First-principles data

## tetragonal NbV2W intermetallic (No. 123)
r²SCAN results
mean atomic volume: 15.1 Å³ per atom

## Mg2RhCu3 (R-3m)
r²SCAN results
Cu–Cu nearest-neighbor distance: 2.41 Å
NN Rh–Cu separation: 2.56 Å
NN Mg–Rh separation: 2.83 Å

## tetragonal YW2Si2C (No. 123)
r²SCAN results
⟨ε2^inter⟩ (800–2500 nm): 28

## Fr3CuCl5 (I4/mcm)
r²SCAN+rVV10 results
magnetization M: 0.11 μB/atom

## tetragonal Y2Pd3ZnGa4 intermetallic (No. 115)
r²SCAN results
remark: metallic, and in good metals electrons carry most of the heat
B/G ratio: 4.71
speed of longitudinal sound waves: 4.31 km/s
sound velocity vT (shear mode): 1.75 km/s
average acoustic velocity: 1.99 km/s
Debye characteristic temperature: 225 K
minimum phonon thermal conductivity: 0.63 W/m·K

## Y4Pd15Sn (P4/mmm)
r²SCAN results
4d orbital population per Y atom (occupied states): 2.0
centroid of the occupied Y 4d PDOS (EF = 0): -2.77 eV
4d orbital population per Pd atom (occupied states): 9.4
centroid of the occupied Pd 4d PDOS (EF = 0): -2.61 eV
5s orbital population per Sn atom (occupied states): 1.4
centroid of the occupied Sn 5s PDOS (EF = 0): -7.56 eV

## tetragonal iron nickel phosphide (FeNiP) (No. 129)
r²SCAN results
3d orbital population per Fe atom (occupied states): 6.9
centroid of the occupied Fe 3d PDOS (EF = 0): -2.83 eV
3d orbital population per Ni atom (occupied states): 8.8
centroid of the occupied Ni 3d PDOS (EF = 0): -2.32 eV
3p orbital population per P atom (occupied states): 3.8
centroid of the occupied P 3p PDOS (EF = 0): -5.60 eV

## tetragonal zirconium vanadium palladium nitride (Zr2VPdN) (No. 123)
r²SCAN results
⟨ε2^inter⟩ (800–2500 nm): 28

## PuZrH4 (P4/mmm)
r²SCAN results
NN Zr–H separation: 2.09 Å
NN Pu–H separation: 2.30 Å

## rhombohedral palladium silver silicide (Pd2AgSi4) (No. 166)
r²SCAN results
imaginary dielectric function ε2 (interband only) at 0.5 eV: 35
imaginary dielectric function ε2 (interband only) at 0.75 eV: 24
imaginary dielectric function ε2 (interband only) at 1 eV: 21
imaginary dielectric function ε2 (interband only) at 1.25 eV: 23
imaginary dielectric function ε2 (interband only) at 1.5 eV: 23
imaginary dielectric function ε2 (interband only) at 2 eV: 16

## cubic RuZn7 intermetallic (No. 225)
r²SCAN results
unscreened free-electron (Drude) plasma energy: 5.01 eV
first (lowest) plasmon energy: 13.63 eV
solar absorptivity of the opaque material: 40 %
luminous transmittance T_lum for a 10 nm thin film: 12 %
⟨ε2^inter⟩ (800–2500 nm): 28

## orthorhombic barium magnesium aluminum silicide (BaMgAl2Si) (No. 44)
r²SCAN results
remark: metallic, and in good metals electrons carry most of the heat
Wiedemann–Franz estimate of κe at room temperature: 14 W/m·K
B/G ratio: 1.34
speed of longitudinal sound waves: 5.57 km/s
sound velocity vT (shear mode): 3.41 km/s
average acoustic velocity: 3.76 km/s
Debye characteristic temperature: 390 K
minimum phonon thermal conductivity: 0.84 W/m·K